DFT results

| crystal | symmetry | method | result |
|---|---|---|---|
| C8H8CoN4O2S2 | P21/c, monoclinic | r²SCAN+rVV10 | electron mass within layers 4.2 m_e; electron density of states mass 7.3 m_e; effective density of conduction states at 300 K 4.9e+20 per cm³; distance to the next conduction band of its spin 0.00 eV; hole mass 3.7 m_e; hole mass within layers 2.6 m_e |
| NdPaSe4 | C2/m | r²SCAN+rVV10 | electron mass within layers 3.1 m_e; electron density of states mass 9.3 m_e; effective density of conduction states at 300 K 7.1e+20 per cm³; distance to the next conduction band 0.01 eV; hole mass 0.60 m_e; hole mass within layers 0.52 m_e |